Ti4SnC2P (space group #187) by HSE06 (remark: doubtful: it includes the strain energy of another functional's geometry) -> E_f -1.01 eV atom⁻¹
Hf4NiPtSi6 (space group #42) by PET-OMat-S (machine-learned potential) -> E_f -0.66 eV atom⁻¹
Sr2PbF6 (space group #71) by r2SCAN -> E_f -3.70 eV atom⁻¹
FeCoNi6 (space group Fm-3m) by PBEsol -> E_f -0.03 eV atom⁻¹
Ta2ReMn (space group #51) by r2SCAN -> E_f -0.30 eV atom⁻¹
AgCdGaTeSe2 (space group #9) by r2SCAN -> E_f -0.51 eV atom⁻¹
CsAuS2 (space group #127) by PET-MAD-S 1.6 (machine-learned potential) -> E_f -0.73 eV atom⁻¹
In2AsPS6 (space group #44) by HSE06 -> E_f -0.18 eV atom⁻¹
Nb3WC4 (space group R-3m) by HSE06 (remark: doubtful: it includes the strain energy of another functional's geometry) -> E_f -0.45 eV atom⁻¹
AgSbSeS2 (space group #8) by r²SCAN+D3(BJ) (remark: doubtful: it includes the strain energy of another functional's geometry) -> E_f -0.16 eV atom⁻¹
Co4W2SiGe3 (space group Amm2) by r2SCAN -> E_f 0.28 eV atom⁻¹
La4Pd4Zn3Sn (space group #6) by r2SCAN -> E_f -0.78 eV atom⁻¹
Bi4Se4ICl3 (space group #6) by PBEsol -> E_f -0.62 eV atom⁻¹
ZrNb3CN3 (space group #156) by r2SCAN -> E_f -1.27 eV atom⁻¹
HfZrS2Se2 (space group #8) by r²SCAN+D3(BJ) -> E_f -1.72 eV atom⁻¹
Sr4Ni3PdIn4 (space group Pm) by r2SCAN -> E_f -0.38 eV atom⁻¹